Simulation summary

F7OV3 in C2221; r2SCAN+U shifted to the HSE06 gap; computed onset above band gap: 0.02 eV; onset of direct absorption at 10 per μm: 2.78 eV; direct absorption at 589 nm: 0.00 per μm; efficiency of an ideal solar cell 0.5 μm thick by direct absorption: 8.3 %
KCrO2 in R-3m; r2SCAN+U; net magnetic moment: 0.00 μB/atom
Cu3Te4Zr in P-43m; r2SCAN+rVV10; formation energy: -0.40 eV/atom
FeO4SnZn in P4122; r2SCAN+U; Curie Weiss temperature: -33 K
Mg6GaBi3 in Pbam; r2SCAN+rVV10; computed band gap with spin-orbit coupling: 0.00 eV
As2K3NdS8 in C2/c; r2SCAN+rVV10; mean Bader basin volume (K): 21.6 Å³; mean Bader basin volume (Nd): 18.8 Å³; mean Bader basin volume (As): 14.0 Å³; mean Bader basin volume (S): 32.9 Å³
NiO6SbSn in C2/c; r2SCAN+U; gap slope with pressure: -25.1 meV/GPa; computed gap slope with log volume: 3.33 eV; computed least direct gap slope with log volume: 3.32 eV; log moment slope with log volume: 0.13; hydrostatic bulk modulus: 133 GPa
AlBV in Cmcm; r²SCAN; absorption of a small sphere in water (400 to 700 nm): 8.4 μm²/μm³; absorption of a small sphere in water (700 to 1350 nm): 4.4 μm²/μm³